DFT results

crystal & space group & system & functional & remark & result & experiment \\
\hline
trigonal Mo$_{2}$WHfN$_{4}$ & P3m1 & P = 5 GPa & r²SCAN & - & mean density of states in a window of roughly ±0.2 eV centred on E$_{F}$ 0.340 states/eV per atom & - \\
orthorhombic ordered In$_{0.75}$Ga$_{0.25}$Se & Cmmm & +1.5% [001] uniaxial strain & r²SCAN+rVV10 & - & mean density of states in a window of roughly ±0.2 eV centred on E$_{F}$ 0.362 states/eV per atom & - \\
monoclinic Co$_{3}$PtGe$_{2}$Si$_{2}$ & Pm & - & WC & - & mean density of states in a window of roughly ±0.2 eV centred on E$_{F}$ 0.406 states/eV per atom & - \\
rhombohedral PbSiGe$_{2}$ & R3m & - & PBE & - & mean density of states in a window of roughly ±0.2 eV centred on E$_{F}$ 0.160 states/eV per atom; average Fermi velocity 6.087 10⁵ m/s & - \\
hexagonal Ni$_{6}$TaHf & P$\bar{6}$m2 & +2% (11$\bar{2}$0) biaxial strain & PBE & - & mean density of states in a window of roughly ±0.2 eV centred on E$_{F}$ 0.465 states/eV per atom & - \\
tetragonal Ni$_{2}$HfSi$_{2}$ & I4/mmm & -1% (001) biaxial strain & rVV10+SOC & - & mean density of states in a window of roughly ±0.2 eV centred on E$_{F}$ 0.560 states/eV per atom & - \\
tetragonal bismuth oxytelluride (Bi$_{2}$O$_{2}$Te) & I4/mmm & - & revTPSS & - & mean density of states in a window of roughly ±0.2 eV centred on E$_{F}$ 0.047 states/eV per atom & - \\
CsCl-type RhY & - & -1.5% [001] uniaxial strain & LDA & - & mean density of states in a window of roughly ±0.2 eV centred on E$_{F}$ 0.512 states/eV per atom; energy difference ΔE with respect to the unstrained lattice 0.172 meV per atom; σ$_{uniaxial}$ (tensile > 0) -0.820 GPa & - \\
orthorhombic Bi$_{2}$Sn$_{2}$Au & C222 & - & r²SCAN+D3(BJ) & - & mean density of states in a window of roughly ±0.2 eV centred on E$_{F}$ 0.498 states/eV per atom & - \\
hexagonal PbCdCa & P$\bar{6}$2m & -1% [1$\bar{1}$00] uniaxial strain & LAK & - & mean density of states in a window of roughly ±0.2 eV centred on E$_{F}$ 0.145 states/eV per atom & - \\
tetragonal Pb$_{4}$CCl$_{4}$ & I4/mmm & - & revTPSS & doubtful & mean density of states in a window of roughly ±0.2 eV centred on E$_{F}$ 0.275 states/eV per atom & - \\
titanium nitride (TiN) & - & cell parameters taken from InN & PBEsol & - & mean density of states in a window of roughly ±0.2 eV centred on E$_{F}$ 0.640 states/eV per atom; average Fermi velocity 5.105 10⁵ m/s; G$_{Hill}$ 56.61 GPa; E$_{Hill}$ 126.4 GPa; stiffness matrix element C11 78.32 GPa; stiffness matrix element C12 43.27 GPa & unstrained TiN (NaCl type, Fm-3m): Young's modulus 390 GPa; unstrained TiN (cubic, Fm-3m): shear modulus 192 GPa \\
orthorhombic AuIrLi & Imma & - & PBEsol & - & mean density of states in a window of roughly ±0.2 eV centred on E$_{F}$ 0.415 states/eV per atom & - \\
rhombohedral IrRuSi$_{4}$ & R$\bar{3}$m & cell parameters taken from RuCoSi$_{4}$ & PBE & - & mean density of states in a window of roughly ±0.2 eV centred on E$_{F}$ 0.395 states/eV per atom & - \\
Sn2Si3C4Ge & R3m & +1% biaxial strain in the (0001) plane, other dimensions held & PBEsol & - & mean density of states in a window of roughly ±0.2 eV centred on E$_{F}$ 0.101 states/eV per atom; energy difference ΔE with respect to the unstrained lattice 2.846 meV per atom; average in-plane stress (σ$_{xx}$ + σ$_{yy}$)/2 (tensile > 0) 3.190 GPa & - \\
ScTaC2 & R-3m & - & LAK & - & mean density of states in a window of roughly ±0.2 eV centred on E$_{F}$ 0.112 states/eV per atom & - \\